DFT results

Within r²SCAN, C-substituted InN (P63mc, In-site dopant fraction 1.39%, dopant density 4.5×10²⁰ cm⁻³) (dopants neutral and periodically arranged, cell fixed at undoped r2SCAN, Wyckoff site symmetry m, no SOC) (remark: not checked against measurements) is found to have a change in VBM energy due to doping, with the host atom cores as reference of -0.032 eV, a spectral weight retained by the valence band edge of 83 % and a C character at the top of the valence band of 0.0 %.
A Ga atom (bonded to 5 O at 1.89 to 2.01 Å) in amorphous Ga-Zn oxide (Ga:Zn = 5:1) (defect-free, quenched sample 4) was studied in LAK on r2SCAN geometries (remark: such values missed their lab check; a learned potential made the glass), where its ⁷¹Ga quadrupole coupling constant (C_Q) equals -16.9 MHz.
Mn on Si's site in 3C-SiC (F-43m) (3C polytype, charge 0, spin 3/2, about Cs symmetry, nucleus: C with 3 Si at 1.87 to 1.89 Å and 1 Mn at 1.97 Å, 1.97 Å from the atom with the most spin, mean of 2 alike) was studied in HSE, where its principal ¹³C hyperfine coupling constant of smallest magnitude equals -16.8 MHz, its A(¹³C) principal value (second largest in magnitude) equals -19.0 MHz, its largest-magnitude principal value of the ¹³C hyperfine tensor equals -32.5 MHz and its core-polarization contribution to the ¹³C isotropic hyperfine coupling constant equals 7.64 MHz.
SiH3SiH2 adsorbed on Si-terminated NiSi2(111) precovered with 15.6 Si per nm² (1.15 nm² cell) was studied in rev-vdW-DF2 (remark: the surface itself rearranges; the layer rearranges into a lower form than its reference), where its d_min(Si_ads-Si_surf) equals 2.35 angstrom, its max. Si-H bond length (adsorbate) equals 1.50 angstrom and its intra-adsorbate Si–Si bond length equals 2.35 angstrom.
Within r²SCAN, an O atom (bonded to 3 Ga; 3.80 Å from the defect) at interstitial H (charge -1; as a hydroxyl; nearest metals Ga at 2.4 Å, Ga at 2.6 Å, In at 2.7 Å, Ga at 2.9 Å and In at 2.9 Å) in a-InGaO (In:Ga = 1:2) (remark: such values missed their lab check; a learned potential made the glass; metals trap two of the electrons, and in HSE06 such forms are almost never as stable as charge +1; includes a lasting rearrangement of the glass) is found to have a ¹⁷O quadrupolar coupling constant C_Q of 4.62 MHz and an asymmetry parameter η of the electric field gradient tensor of 0.31.
SiGe (F-43m) with 6.25% of the Ge atoms replaced by Zn (1.5×10²¹ cm⁻³) (ordered-alloy model without spin-orbit coupling, periodic arrangement of neutral dopant atoms, undoped bulk r2SCAN cell dimensions) was studied in HSE06 on r2SCAN geometries (remark: not checked against measurements), where its L-valley energy relative to the conduction band minimum in the undoped host equals 0.426 eV and its conduction valley shift (EL − Ec)_doped − (EL − Ec)_undoped equals 0.046 eV.
Within r²SCAN, AlAs (F-43m) (in hydrostatic tension) is found to have a strain energy at 0.8% mean linear strain of 3.1 meV per atom, a strain energy at 2% mean linear strain of 18.5 meV per atom, a strain energy at 4% mean linear strain of 69.0 meV per atom, a strain energy at 6% mean linear strain of 145.5 meV per atom, a strain energy at 8% mean linear strain of 242.7 meV per atom and a strain energy at 10% mean linear strain of 356.2 meV per atom.
Within DD-PBE0 on HSE06 geometries, O-site S (S_O) in α-quartz germanium dioxide (charge +1, spin 1/2, about C1 symmetry, nucleus: Ge with 3 O at 1.72 Å and 1 S at 2.26 Å, 2.26 Å from the atom with the most spin, mean of 2 alike) (remark: a lower, rearranged state exists; the isotropic part lacks core polarization) is found to have an isotropic ⁷³Ge hyperfine constant of 9.53 MHz and a ⁷³Ge dipolar hyperfine constant T (A∥ = a_iso + 2T) of 0.56 MHz.
Within DD-r2SCAN, the Al-Hf pair (Al_La–Hf_La) in A-type lanthanum oxide (ground-state configuration in each charge state) (remark: not checked against measurements) is found to have a (-/+) level relative to the valence band maximum of 5.32 eV, a linear pressure coefficient of ε(+1/-1) − E_VBM of 10 meV/GPa and a rate of change with pressure of EC − ET for the (+1/-1) level of -7 meV/GPa.
Within PBEsol on HSE06 geometries, the O-Si pair (O_N–Si_N) in β-silicon nitride (charge -1, spin 1/2, on the N site with 3 Si at a mean 1.74 Å and the N site with 3 Si at a mean 1.74 Å, about C1 symmetry, nucleus: Si with 3 N at 1.75 to 1.78 Å, with the most spin) is found to have a local spin population from Voronoi analysis of 0.375 electrons.
Within RPBE, an unsaturated bond on a Si atom bonded to three N atoms, close to the interface of Si3N4 on the polar faces of Al0.25Ga0.75N (1.0 Å into the amorphous Si3N4 from interface 2, the N face, (000-1), of Al0.25Ga0.75N against Si3N4, total charge 0, reaction: Si-H + NH3 → Si-NH2 + H2) (remark: one path at one site in one model; not checked against measurements) is found to have an EIS − [E(neutral passivated site) + E(NH3, gas)] of 1.19 eV, an energy of the transition state with respect to a lone neutral passivated site and a free NH3 molecule of 3.00 eV and an energy of the final configuration relative to an isolated uncharged passivated centre and one NH3 molecule in vacuum of 1.82 eV.
missing O atom near the interface of amorphous Hf0.5Zr0.5O2 with amorphous SiO2 (5.4 Å into the amorphous SiO2 from interface 1, total charge 0, reaction: Si-Si + H2 → Si-H + H-Si) was studied in HSE (remark: one path at one site in one model; not checked against measurements), where its formation energy of the initial state from the neutral site and gas-phase H2 equals -0.02 eV and its energy of the transition state with respect to the neutral site plus free H2 equals 3.36 eV.
A Ga atom (neighbours O at 1.80, 1.87, 1.87 and 1.88 Å; nearest metal In at 3.09 Å; 2.67 Å from the defect) at interstitial H (charge +1; as a hydroxyl; nearest metals In at 2.6 Å, Ga at 2.7 Å, In at 2.7 Å, In at 3.3 Å and In at 3.4 Å) in In-Ga-Zn oxide (amorphous, 10:1:1 metal atomic ratio) was studied in r²SCAN (remark: such values missed their lab check; a learned potential made the glass; includes a lasting rearrangement of the glass), where its ⁷¹Ga quadrupole coupling constant (C_Q) equals 23.6 MHz and its asymmetry parameter η of the electric field gradient tensor equals 0.82.
Within transition-state theory on HSE06-D3(BJ)//r2SCAN+rVV10, the reaction Ga-O-H* + LaCp3 → Ga-O-La(C5H5)2* + CpH (next cycle's ligand exchange; following O-H* + GaMe3 → O-GaMe2* + CH4 and then O-GaMe2* + H2O → O-GaMe(OH)* + CH4 and then O-GaMe(OH)* + H2O → O-Ga(OH)2* + CH4; the grafted Ga is bonded to one O and one OH of the surface) on α-cristobalite SiO2(101) with 4.9 single silanols per nm² (1.63 nm² cell) (remark: r2SCAN+rVV10 missed its lab check on barriers; the products lie above the transition state; the reference surface relaxed to a lower form; the starting fragment isn't quite the equation's) is found to have a log10(k/s⁻¹) from the adsorbed state at 100 °C of 6.3, a log10(k/s⁻¹) from the adsorbed state at 200 °C of 7.6, a log10(k/s⁻¹) from the adsorbed state at 300 °C of 8.5 and a log10(k/s⁻¹) from the adsorbed state at 400 °C of 9.1.
an isolated slab with 6 metal-atom layers built from bulk P42/nmc ZrO2 in the (101) orientation (indexed on a 3.6 × 3.6 × 5.2 Å cell, with 2 H2O taken up on each face, doped with 2 Al for Zr and 1 O vacancy per 45 Å² cell, dopants in the second cation layer) was studied in PBEsol on r2SCAN+rVV10 geometries (remark: not checked against measurements; includes a lasting rearrangement of the host), where its reaction energy for Al doping from corundum with monoclinic ZrO2 as the by-product equals 0.710 eV per Al.
Within r2SCAN+rVV10, initially bare Ir(100), after adsorbing 10.2 I per nm² (1.18 nm² cell) (remark: a rebuilt layer, which a real surface needn't reach) is found to have a mean net atomic charge (Bader) of added I with 1 Ir neighbors of -0.19 e and a d_I-Ir (avg.), added I bound to 1 Ir of 2.645 angstrom.